Calculated properties

PET-MAD-S 1.6 (machine-learned potential) run on Cd₃HgS₂Se₂ in R3m, #160, +2% biaxial strain in the (10-10) plane finished: strain energy = 4.854 meV per atom, average in-plane normal stress (+ tensile, − compressive) = 1.404 GPa